W₃Ni₂N (P4₁32, cubic) by DFT (r2SCAN) -> shear modulus 170 GPa, Young's modulus 435 GPa